Computed values

crystal	symmetry	case	theory	result
TaMoNiPt	Pmmm, No. 47	-	LDA	density of states within about 0.2 eV of the Fermi level 0.737 states/eV per atom; mean Fermi velocity 3.890 10⁵ m/s
IrCuZnAl	I-4m2, No. 119	-	r²SCAN	density of states within about 0.2 eV of the Fermi level 0.304 states/eV per atom; mean Fermi velocity 7.609 10⁵ m/s
LuNi2Si2	I4/mmm	+2% uniaxial strain along [100]	r2SCAN+rVV10	density of states within about 0.2 eV of the Fermi level 0.556 states/eV per atom; energy relative to the unstrained cell 3.515 meV/atom; uniaxial stress, positive in tension 4.012 GPa
V3Mo2	R-3m, No. 166	-	mBEEF	density of states within about 0.2 eV of the Fermi level 0.792 states/eV per atom
Mg2Y3Ag	P4/mmm, No. 123	-	PBEsol+SOC	density of states within about 0.2 eV of the Fermi level 1.072 states/eV per atom
Pt2CuLi	Fm-3m, No. 225	-	r²SCAN	density of states within about 0.2 eV of the Fermi level 0.648 states/eV per atom; mean Fermi velocity 4.158 10⁵ m/s; Drude plasma energy (mean over directions) 6.029 eV; resistivity times mean free path, ρλ (mean over directions) 8.424 10⁻¹⁶ Ω m²
WRu4Al3	I4/mmm	-2.25% uniaxial strain along [100]	r2SCAN+D3(BJ)	density of states within about 0.2 eV of the Fermi level 0.283 states/eV per atom; uniaxial stress, positive in tension -8.438 GPa
Mo2IrRh	P4/mmm, No. 123	-	optB88-vdW	density of states within about 0.2 eV of the Fermi level 0.566 states/eV per atom; mean Fermi velocity 6.581 10⁵ m/s
TiRhP	P-62m, No. 189	-	LDA	density of states within about 0.2 eV of the Fermi level 0.566 states/eV per atom
TaRu3	I4/mmm, No. 139	-	r2SCAN+SOC	density of states within about 0.2 eV of the Fermi level 0.984 states/eV per atom; mean Fermi velocity 4.570 10⁵ m/s
Ti4SbN2S	P-6m2, No. 187	-	HSE12s	density of states within about 0.2 eV of the Fermi level 0.352 states/eV per atom
Ti2NiB2	P4/mbm, No. 127	-	r²SCAN	density of states within about 0.2 eV of the Fermi level 0.575 states/eV per atom
Rh2PtAl3	P4/mmm, No. 123	lattice fixed to that of Rh2CuAl3	rMS-RPBEl	density of states within about 0.2 eV of the Fermi level 0.446 states/eV per atom
RuNiSi2	P4mm, No. 99	-	optB88-vdW	density of states within about 0.2 eV of the Fermi level 0.481 states/eV per atom; mean Fermi velocity 2.523 10⁵ m/s
Ta5Co	C2/m, No. 12	-	r²SCAN	density of states within about 0.2 eV of the Fermi level 0.674 states/eV per atom
La2Ge2Se	R-3m, No. 166	lattice fixed to that of La2Ge2Te	LDA	density of states within about 0.2 eV of the Fermi level 0.393 states/eV per atom